DFT results

Formula; Space group; Method; Largest local magnetic moment (spin contribution) [μB]
PtNi3O6; R3; AK13; 1.552